Calculated properties

| Compound | Space group | Case | Theory | Remark | Surface energy [J/m²] |
|---|---|---|---|---|---|
| sodium iodate (NaIO3) | Pnma, no. 62 | (100) surface, 12.8-Å-thick slab | HSEsol | doubtful: it includes the strain energy of another functional's geometry | 0.32 |